| Crystal | Symmetry | Theory | Remark | Energy of mixing ΔE_mix (reference states: HfSnSi2O8 and HfZrSi2O8, both in space group I-4m2) [meV/atom] |
|---|---|---|---|---|
| Hf2O16Si4SnZr | #115 | r2SCAN meta-GGA | doubtful: it includes the strain energy of another functional's geometry | 0.200 |